DFT results

compound & space group & theory & remark & ΔE_mix vs. P21/m Ca2ZnNAs and P21/m Cd2ZnNAs [meV atom⁻¹] \\
\hline
CaCd3Zn2N2As2 & Pm & WC & doubtful: it includes the strain energy of another functional's geometry & -24.27 \\